DFT results

Mn6Si2B [#189] | r2SCAN | root-mean-square displacement of Mn along one axis at 0 K: 0.039 Å | root-mean-square displacement of Si along one axis at 0 K: 0.047 Å | root-mean-square displacement of B along one axis at 0 K: 0.063 Å